DFT results

diffusion of the Ni self-interstitial along the coincidence interface of NiAl(110) with N-terminated wurtzite AlN(000-1), 8:11 heterointerface supercell, azimuthal angle 12.4°, misfit strain of 3.7% and -2.7% accommodated in AlN; RPBE (remark: the same calculation in r2SCAN missed its lab check; an idealized interface); segregation energy from the same defect in bulk NiAl (negative if bound): -3.04 eV
diffusion of the interstitial B along the coincidence interface of NiAl(110) with O-terminated α-quartz SiO2(0001), 15:8 heterointerface supercell, azimuthal angle 30°, misfit strain of 2.9% and 0.8% accommodated in SiO2; RPBE (remark: the same calculation in r2SCAN missed its lab check; an idealized interface; some host atoms leave their sites in the lowest form); segregation energy from the same defect in bulk NiAl (negative if bound): -3.19 eV